DFT results

InGaPAs in P2221, no. 17
functional: PET-OMAD-S (machine-learned potential)
bulk modulus: 64 GPa